DFT results

bixbyite indium sesquioxide [No. 206], Hg$_{In}$ center, charge 0, spin 1/2, on the In site with 6 O at a mean 2.19 Å, about C2 symmetry, nucleus: In with 6 O at 2.11 to 2.22 Å, 4.17 Å from the atom with the most spin, mean of 2 alike by PBEsol on HSE06 geometries -> quadrupole coupling eQVzz/h of ¹¹⁵In 151 MHz, net spin on the atom (in its Voronoi cell) -0.001 electrons